With DFT (r2SCAN), we obtain for HfBi2SrO6 (R3) (external pressure of 6 GPa) (remark: without LO-TO splitting) a maximum zone-center phonon frequency (no LO-TO splitting) of 656 cm-1.

Calculations on GaAl3N2Sb2 (P3m1) with DFT (PBEsol) (remark: without LO-TO splitting) yield a maximum zone-center phonon frequency (no LO-TO splitting) of 687 cm-1.